Simulation summary

FeI3Cl4 in Imm2 by r2SCAN+U+rVV10 -> magnetization M 0.00 μB per atom
MgIrGa5 in P4/mmm, no. 123, 193Ir Mössbauer spectroscopy by DFT-r2SCAN -> δIS (Ir, rel. to Ir metal) -0.20 mm/s
FrTlH in R-3m, no. 166 by r2SCAN+rVV10 -> number of electrons in occupied 6s states per Tl atom 1.5, normalized first moment of the occupied Tl 6s projected density of states about EF -6.37 eV, number of electrons in occupied 6p states per Tl atom 2.0, normalized first moment of the occupied Tl 6p projected density of states about EF -2.57 eV, number of electrons in occupied 1s states per H atom 1.3, normalized first moment of the occupied H 1s projected density of states about EF -3.56 eV
Fe2Pt8Al in C2/m by r2SCAN + SOC -> magnetic anisotropy energy density 2.97 MJ/m³, magnetic anisotropy ΔE 1.5 meV per magnetic atom, anisotropy field 12 T, magnetic hardness parameter κ 3.18, BH_max limit 73 kJ/m³, magnetic polarization J (spin only) 0.61 T